Simulation summary

| compound | space group | system | theory | result |
|---|---|---|---|---|
| cubic Pd7Hf | Fm-3m, no. 225 | (110)-oriented surface | r²SCAN | surface energy σ 1.82 J/m2 |
| rhombohedral VTi3O6 | R-3, no. 148 | neutral oxygen-site vacancy, O-rich | r²SCAN | energy of formation 6.19 eV |
| LiGaZrSn2Ta2O13 | C2221 | interstitial H | r2SCAN, against HSE06's band edges | defect donor level below the conduction band edge 0.67 eV; min(ET − EV, EC − ET) for the deepest defect level 0.67 eV; acceptor ionisation energy (EA − EV) 4.14 eV; ΔE_form(H_i, q = +1, EF = E_VBM) for a H2 gas reservoir -2.55 eV |
| monoclinic PdAg2Rb2Te3 | P2_1/m, no. 11 | - | r2SCAN+rVV10 | bulk modulus 30 GPa |
| orthorhombic SnGa2ZnN4 | Pmn2_1, no. 31 | (110)-oriented surface | the study of adsorption in HSE06+D4 (starting from r2SCAN+rVV10's structures) | E_ads(O) from HSE06+D4 2.43 eV; E_ads(S) from HSE06+D4 -0.09 eV; ΔE_O* − ΔE_S* at the HSE06-D4 level 2.52 eV |
| Sr3In8SiI32 | C2/m | - | optB86b-vdW | E_form -0.67 eV/atom |
| hexagonal Cu19Ba2Li10 | P-6m2, no. 187 | - | r²SCAN | bulk modulus 40 GPa |
| orthorhombic Ni2MoWP4 | Pmmn, no. 59 | - | r²SCAN | modulus of rigidity (G) 119 GPa; elastic modulus (E) 299 GPa |